* B-Nb2O5 (C2/c, No. 15), O-site Se (Se_O), 8f Wyckoff site, 2 Nb neighbours, mean distance 1.94 Å: r²SCAN with HSE06 band edges (remark: a charge may not be stable; the host's gap is unsure) charge-state transition level (+5/+4) referenced to the VBM 2.35 eV, charge-state transition level (+5/+4) under the CBM 1.71 eV
* rhombohedral LaAlO3, Al-site Cu (Cu_Al), spin-polarized, total moment 2 μB at charge state 0 and 1 μB at charge state -1: r²SCAN (remark: this method missed its lab check) charge-state transition level (0/−1) referenced to the VBM 1.75 eV, charge-state transition level (0/−1) under the CBM 2.64 eV
* rhombohedral YOF (R-3m), Se on O's site: DD-RSH-CAM (remark: a charge may not be stable; the carriers may be the host's own; the host's gap may be too wide) charge-state transition level (−3/−4) referenced to the VBM 7.85 eV, charge-state transition level (−3/−4) under the CBM 0.67 eV
* ferroelectric LiNbO3, Nb-site K (K_Nb): DD-RSH-CAM charge-state transition level (−2/−4) referenced to the VBM 3.09 eV, charge-state transition level (−2/−4) under the CBM 3.10 eV
* Si, defect pair of a substitutional In impurity and a substitutional Se impurity (In_Si–Se_Si), spin-polarized, total moment 0 μB at charge state +1 and 1 μB at charge state 0: HSE06 charge-state transition level (+1/0) referenced to the VBM 0.95 eV, charge-state transition level (+1/0) under the CBM 0.19 eV
* β-Si3N4, defect pair of interstitial O and interstitial O (O_i–O_i), total magnetic moment 0 μB for q = -2 and 1 μB for q = -3, metastable configuration at q = -2: r²SCAN (remark: one charge is never the lowest (negative U); the pair isn't bound at some charges; this method missed its lab check) charge-state transition level (−2/−3) referenced to the VBM 2.54 eV, charge-state transition level (−2/−3) under the CBM 2.45 eV
* θ-Al2O3 (C2/m, No. 12), defect pair of Al-site Mg and O-site N (Mg_Al–N_O), lowest-energy structure taken separately for each charge: DD-r²SCAN (remark: its two charges lie on unlike sites or axes; not checked against measurements) charge-state transition level (+1/0) referenced to the VBM 2.68 eV, rate of change with pressure of E_T − E_V for the (+1/0) level 0 meV/GPa, d(E_C − E_T)/dp, +1/0 level 46 meV/GPa
* cubic ordered Ga0.25Al0.75P (P-43m, No. 215), interstitial Ag (Ag_i), chemically ordered alloy: DD-RSH-CAM (remark: a lower state may be missing; less sure for a partly filled d or f shell; this method missed its lab check) charge-state transition level (+1/−1) referenced to the VBM 2.14 eV, charge-state transition level (+1/−1) under the CBM 0.32 eV